When Cd4SnS5 (R-3m) is calculated with vdW-DF-C09, the energy of formation is -0.72 eV/atom.
When trigonal InAl₅As₃P₃ (P3m1) is calculated with r2SCAN meta-GGA, the volume is 22.5 Å³/atom.
When tetragonal Y₃PdLi₂ (P4/mmm) is calculated with PET-OMat-S (machine-learned potential), the volume is 24.1 Å³/atom.
We ran BEEF-vdW on Ge6Se5Te (C2/m) and found that its volume is 25.0 Å³/atom.
We ran PET-OMAD-S (machine-learned potential) on tetragonal Pt₃HgIn₂ (P4/mmm) (+3% biaxial strain in the (001) plane) and found that its volume is 17.3 Å³/atom.
When trigonal Cd₂SeTe (P3m1) (+3% biaxial strain in the (11-20) plane) is calculated with PET-OMAD-S (machine-learned potential), the energy relative to the unstrained cell is 11.29 meV/atom and the mean in-plane stress, positive in tension is 1.949 GPa.
When orthorhombic Al₄ZrGeO₁₀ (Amm2) is calculated with r2SCAN meta-GGA, the hole mass (harmonic mean over directions) is 1.370 m_e.
When tetragonal Co₂NiGa₃ (P4/mmm) (-1% biaxial strain in the (001) plane) is calculated with r2SCAN meta-GGA, the lattice constant a is 2.749 Å, the lattice constant c is 9.229 Å, the density is 9.181 g/cm³, the mean distance to the nearest neighbour is 2.472 Å, the shortest distance from Ga to its first shell of neighbours is 2.462 Å and the longest distance from Ga to its first shell of neighbours is 3.167 Å.